formula  space group  system  method  remark  result
NdCoSiF  P4/nmm  -  DFT (r2SCAN)  -  atomic volume 15.7 Å^3/atom
MgNiIn$_4$Al$_4$F$_{30}$  P-1  -  r2SCAN+rVV10  -  E$_{form}$ -3.18 eV per atom
ordered CaHf$_{0.5}$Zr$_{0.5}$O$_3$  P2$_1$/c  neutral missing O atom, O-rich  DFT (r2SCAN)  -  ΔE$_f$ 7.15 eV
Ni3Ti-type TiPd$_3$  -  -  DFT (r2SCAN)  -  calculated band gap E$_g$ 0.00 eV
Zr$_4$Mn$_3$Fe$_3$Pd$_2$  P-6m2  -  DFT (r2SCAN)  -  average formation energy E$_f$ for a vacancy set 2.22 eV
Ti$_3$Co$_2$Au$_2$  I4/mmm  (001) surface plane  DFT (r2SCAN)  -  surface formation energy 1.39 J/m²
KTa$_3$S$_6$  P-62m  -  DFT (r2SCAN)  -  B$_0$ 43 GPa
Zr$_6$CuAu$_2$  I4/mmm  -  DFT (r2SCAN)  -  net spin moment 0.00 μ_B/atom
Y3Pt2Ge3  Cmcm  (041) surface  DFT (r2SCAN)  -  E$_{vac}$ − E$_F$ 3.28 eV
AlCr4Te4  I4/m  -  DFT (r2SCAN)  -  maximum magnetic moment on an individual atom 3.64 Bohr magnetons; magnetisation μ$_{0M}$ 0.00 T; magnitude of the spin polarisation P at the Fermi energy 0.00 %; energy gain of the FM state over the most stable alternative spin configuration -19 meV per magnetic atom
Co$_2$PtN  Cmcm  -  DFT (r2SCAN)  -  atomic volume 10.8 Å^3/atom
Ni$_2$AlSi  P4/mmm  (103) surface plane, no spin  DFT (r2SCAN)  -  surface formation energy 1.62 J/m²
HfV$_2$O$_6$  C2/m  (001) surface plane  r2SCAN+U+rVV10  -  surface formation energy 0.82 J/m²
SnB$_3$O$_6$  R3  -  DFT (r2SCAN)  -  density 3.42 g/cm^3; energy above the convex hull of competing phases 41 meV/atom; cohesive energy 6.18 eV per atom
Ca$_3$ScAlSiS$_8$  P2$_1$/c  -  DFT (r2SCAN)  -  B$_0$ 43 GPa
ScZr$_3$N$_5$  Cm  -  DFT (r2SCAN)  -  E$_{form}$ -1.88 eV per atom
PdPtSi2  P21/m  (011) surface  DFT (r2SCAN)  on (011), nearest to Si  energy barrier for dissociating gaseous H$_2$ on the surface (r²SCAN) 0.32 eV; H$_2$ dissociation TS energy (r2SCAN) 0.32 eV
Cs$_5$Mo$_4$SbO$_{16}$  P-1  -  DFT (r2SCAN)  -  density 4.48 g/cm^3; energy above the convex hull of competing phases 4 meV/atom; cohesive energy 5.02 eV per atom
GdWO$_4$Cl  C2/m  -  DFT (r2SCAN)  -  density 5.83 g/cm^3; energy above the convex hull of competing phases -17 meV/atom; cohesive energy 6.33 eV per atom
Y$_{17}$Zr$_{20}$N$_{40}$  R-3m  -  DFT (r2SCAN)  -  rigidity modulus 106 GPa; Young's modulus of elasticity 264 GPa
LuNb$_4$Se$_8$  P6$_3$/mmc  -  r2SCAN+rVV10  -  rigidity modulus 45 GPa; Young's modulus of elasticity 111 GPa
Zn4BeS5  I-4m2  (101) surface  DFT (r2SCAN)  -  surface formation energy 0.66 J/m²
Rh2InGa  Fm-3m  -  DFT (r2SCAN)  -  net spin moment 0.00 μ_B/atom
Nb$_7$As$_2$S$_{14}$  P2$_1$  -  DFT (r2SCAN)  -  net spin moment 0.00 μ_B/atom